Calculated properties

GGA-PBE gives the (100) facet of titanium monosilicide (TiSi) (No. 65) (3.6 Å slab) (remark: doubtful) a density of states within about 0.2 eV of the Fermi level of 0.836 states/eV per atom.
GGA-PBE predicts that a neutral Nb vacancy in TaNbCN (R3m) (28-atom cell, from the pure elements) has a formation energy of 1.92 eV.
HSE gives HfZrSi2O8 (I-4m2) a computed band gap of 6.51 eV.
LDA predicts that the (11-20) facet of wurtzite gallium antimonide (12.8 Å slab) has a surface energy of 0.57 J/m2.
GGA-PBEsol gives the (001) facet of manganese arsenide (MnAs) (No. 62) (6.0 Å slab) a work function of 4.88 eV.
PET-OMAD-S (machine-learned potential) predicts that CdGeN2 (P3m1) has a volume of 13.4 Å³/atom.
BLYP gives the (0001) facet of beta-tin(IV) nitride (5.2 Å slab) a work function of 5.52 eV.
rev-vdW-DF2 gives the (010) facet of LiSbSe2 (No. 11) (17.2 Å slab) an ionization energy of 5.09 eV.
GGA-PBE predicts that the (11-20) facet of ScRbO2 (No. 194) (4.9 Å slab) has an electron affinity of 1.21 eV.
PET-MAD-S 1.6+D3(BJ) (machine-learned potential) predicts that a sheet of Bi3SbTe6 (No. 8) (2 layers thick) has a cleavage energy of 0.33 J/m2.
EAM (force field) gives Ag6Au (No. 148) an elastic constant C44 of 27.49 GPa.
revPBE+D3(BJ) gives Cd5HgS3TeSe2 (Pm) a computed band gap of 0.39 eV.
r²SCAN gives the (11-20) facet of HfSiC2 (No. 160) (9.9 Å slab) an electron affinity of 2.77 eV.
r²SCAN predicts that the (100) surface of Pb2SnSe3 (I4/mmm) (8.6 Å film) has an ionization energy of 4.72 eV.
PET-OMAD-S+D3(BJ) (machine-learned potential) predicts that a neutral tin-on-germanium antisite in ordered Sn0.5Ge0.5O2 (No. 65) (24-atom supercell, referenced to the pure elements) has a formation energy of 0.11 eV.
r2SCAN+D3(BJ) predicts that Cd3SeS2 (Imm2) has a computed band gap of 1.34 eV.